Simulation summary

According to TASK, an As vacancy near the As-terminated In0.5Ga0.5As(001)/Al2O3 interface (6.8 Å into the In0.5Ga0.5As from interface 1, the upper As-terminated (001) face of In0.5Ga0.5As against Al2O3, at a site bonded to 2 Ga + 2 In) (remark: one site in one model; the same calculation in HSE06 missed its lab check) has an effective correlation energy U_eff at charge state +2 of -0.53 eV, an effective correlation energy U_eff at charge state +1 of 1.49 eV and an effective correlation energy U_eff at charge state 0 of 0.03 eV.

According to HISS, V_O near the m-ZrO2(001)/a-SiO2 interface (5.9 Å into the monoclinic ZrO2 from interface 2, at a site bonded to 3 Zr) (remark: one site in one model; the same calculation in HSE06 missed its lab check) has an effective correlation energy U_eff at charge state +1 of 0.43 eV, an effective correlation energy U_eff at charge state 0 of 1.01 eV and an effective correlation energy U_eff at charge state -1 of 0.22 eV.

At the HSE06 level, interstitial H at the interfaces of Si3N4 on both polar surfaces of GaN (3.7 Å into the GaN from interface 1, the Ga face, (0001), of GaN against Si3N4, bonded to 1 N at charge +1, bonded to 2 Ga at charge -1) (remark: one site in one model; the H stays a proton, with its electrons on the stack's own atoms; its depth differs with its charge; this method missed its lab check) shows an effective correlation energy U_eff at charge state 0 of -0.88 eV.

At the HISS level, Zn on Si's site near the interface of amorphous SiO2 on amorphous InGaZnO4 (0.5 Å into the amorphous SiO2 from interface 2, at a site bonded to 4 O) (remark: one site in one model; includes a wider rearrangement of the stack; involves a charge at which the stack's own anions bond to each other; not converged with the cell's size; the same calculation in HSE06 missed its lab check) shows an effective correlation energy U_eff at charge state -1 of 0.57 eV.

According to HSE06, C interstitial near the interface of SiO2 on the (0001) and (000-1) faces of 4H-SiC, model 3 (0.6 Å into the amorphous SiO2 from interface 2, the C face, (000-1), of 4H-SiC against SiO2, bonded to 1 C + 1 O at charge +2, bonded to 1 C + 1 H + 1 O + 1 Si at charge -2) (remark: one site in one model; includes a wider rearrangement of the stack; a charge may be bound only by the small cell; this method missed its lab check) has an effective correlation energy U_eff at charge state 0 of 3.40 eV.

According to HISS, an N vacancy near the interface of SiO2 on Si3N4 (model 2) (6.3 Å into the amorphous Si3N4 from interface 2, at a site bonded to 3 Si) (remark: one site in one model; its rebonding leaves an atom further out short of a bond; the same calculation in HSE06 missed its lab check) has an effective correlation energy U_eff at charge state +2 of 0.35 eV.

According to HISS, the Hf_Si point defect near the HfO2/Si(001) interface (0.4 Å into the amorphous HfO2 from interface 2, the lower (001) face of Si against HfO2, at a site bonded to 2 O + 2 Si) (remark: one site in one model; includes a wider rearrangement of the stack; the same calculation in HSE06 missed its lab check) has an effective correlation energy U_eff at charge state 0 of 1.23 eV.

At the HISS level, gallium vacancy near the heterointerface of pseudomorphic Al0.25Ga0.75N grown on GaN(0001) (4.2 Å into the GaN from interface 2, the N face, (000-1), of GaN against Al0.25Ga0.75N, at a site bonded to 4 N) (remark: one site in one model; the defect moves or rebonds away from this site; a broken-symmetry spin state; the same calculation in HSE06 missed its lab check) shows an effective correlation energy U_eff at charge state +1 of 1.01 eV.